According to GGA-PBEsol, Ba₂Mg₄CoPt (Amm2) (superlattice with 1/1 periodicity) has an average distance from Co to its 6 nearest neighbors of 2.724 angstrom.